DFT results

1. Al2Cu2Hg4Se5Te3 (Pm, #6): DFT-LDA (remark: doubtful: it includes the strain energy of another functional's geometry) alloy formation enthalpy from the Pmn21 parent compounds CuHg2AlTe4 and CuHg2AlSe4 20.94 meV per atom